Ge3 Hf2 Te1 (#63); r2SCAN+rVV10; volume per atom 20 Å3/atom
Na3AlO3 (C2/m); DFT (r2SCAN); volume per atom 13 Å3/atom